* Ir2Co3(001) surface (Immm, orthorhombic), film 6.5 angstroms in thickness: DFT (PBE) E_surf 2.69 J m⁻²
* AgCuNiSn (Pmn21, orthorhombic): DFT (PBEsol) calculated band gap 0.00 eV
* HfSeTe (P3m1, trigonal), nanosheet, 5-layer: PBE+D3(BJ) vacuum work function 4.86 eV
* KC(100) surface (Immm, orthorhombic), film 11.7 angstroms in thickness: PBE+D3 calculated minimum direct band gap 3.030 eV
* CdHg2Te3 (P3m1, trigonal), neutral cadmium vacancy defect, 24 atoms per supercell: DFT (PBEsol) average outward breathing displacement of the defect's nearest neighbours -0.267 Å, maximum change in position of a host atom 0.319 Å
* SnMoS4 (C2/m), sheet, 2 layers: PBE+D3(BJ) mean NN distance 2.447 Å, out-of-plane distance between the outermost atoms 8.925 Å, average layer-to-layer distance 5.808 Å
* Ti3Co2NiSi3(110) surface (Amm2, orthorhombic), film 5.2 angstroms in thickness: DFT (PBE) mean NN distance 2.316 Å, height difference between the highest and lowest nuclei in the film 4.558 Å, smallest interatomic separation 2.212 Å
* FeCo5 (P-6m2, hexagonal): DFT (PBEsol) net spin moment 1.66 μ_B/atom